First-principles data

- 4H-SiC (space group P63mc), Mg incorporated on the Si sublattice complexed with Mg incorporated on the Si sublattice (MgSi–MgSi), 4H polytype, charge -1, spin 3/2, on the hexagonal site of Si and the quasi-cubic site of Si, about C1 symmetry: DD-PBE0 on HSE06 geometries (remark: such values missed their lab check; not corrected for spin contamination; values under 150 MHz may be the supercell's) spin-spin dipolar zero-field splitting parameter D 504 MHz, magnitude of the transverse zero-field splitting from dipolar spin-spin coupling alone 123 MHz